Simulation summary

* Ag2ZnSnTe4 (silver zinc tin telluride) [I-4], temperature: 300: Boltzmann equation in PET-MAD, on a structure that the potential relaxed and DFT didn't κ_C/(κ_P + κ_C) at 300 K (phonon BTE, ML potential) 3.95 %, fraction of the scattering of heat-carrying phonons arising from four-phonon (4ph) processes at 300 K in a Boltzmann transport calculation with a machine learning interatomic potential (MLIP) 21.2 %, phonon mean free path at 50% cumulative lattice thermal conductivity at 300 K (BTE, machine-learning potential) 97.3 nm, κ_ph(300 K) along a from Boltzmann transport with a machine-learned force field 1.99 W/m-K, κ_ph,b (300 K, MLIP + BTE) 1.99 W/m-K, lattice thermal conductivity along [001] at 300 K obtained by solving the BTE with MLIP force constants 1.83 W/m-K